First-principles data

crystal & symmetry & system & method & remark & total spin magnetic moment of the cell [μ_B] & maximum local spin moment [μ_B] \\
\hline
HfZr3O8 & I-42m & Y substituting for Zr (site 2 of 2), 16.7% Y & WC & doubtful: the moment doesn't fit the electron count, so bands are partly filled on this k-mesh & 0.859 & 0.073 \\
Li2Co3NbO8 & #186 & neutral Li vacancy (site 1 of 2), 28-atom cell & PBE & doubtful & 0.490 & 0.140 \\
Ca2NBr (calcium nitride bromide) & #166 & neutral interstitial Br, under +2.25% of biaxial strain in the (0001) plane (on the ordered crystal's own axes), 28-atom cell & LDA & - & 1 & 0.687 \\
TiSi2O6 & C2 & neutral Si vacancy, 36-atom cell & PBE+U & - & 4 & 0.904 \\